Simulation summary

According to r2SCAN meta-GGA, F_O in amorphous In-Ga oxide (In:Ga = 1:1) (site: O, original bond lengths: O–Ga 1.82 and 2.01 Å, O–In 2.16 and 2.20 Å) (remark: a learned potential made the glass; not checked against measurements; one site in one model) has a Fermi level, counted upwards from the conduction band minimum, at which the ion takes two electrons and parts into a neutral O vacancy and a distant ion (charge +1) of 0.62 eV.
At the DD-PBE0 level, the Cl_O defect in amorphous InGaZnO₄ with a low mass density of 5.24 g cm⁻³ (threefold O site in the pristine host, with Ga at 1.82 Å and In at 2.15 and 2.19 Å) (remark: a learned potential made the glass; not checked against measurements; one site in one model) shows a Fermi level, counted upwards from the conduction band minimum, at which the ion takes two electrons and parts into a neutral O vacancy and a distant ion (charge +1) of -0.14 eV.